{"formula": "FeCo2Ga", "sg": "Fm-3m", "case": "(110) surface, 8.0 Å film", "xc": "rev-vdW-DF2", "remark": "doubtful", "spin polarization near E_F [%]": -23.27}
{"formula": "PbZnSe2", "sg": "P63mc, No. 186", "case": "2D form, 1 monolayer", "xc": "r²SCAN-L", "remark": "doubtful: it includes the strain energy of another functional's geometry", "heat of formation [eV per atom]": -0.49}
{"formula": "MgCdSSe", "sg": "Pmc21, No. 26", "xc": "HISS", "calculated E_g (direct) [eV]": 3.285}
{"formula": "δ-FeAl3Si2", "sg": "Pbcn, No. 60", "case": "As-for-Si substitution (As_Si), 1 out of 8", "xc": "PBEsol", "substitutional energy [eV]": 0.08}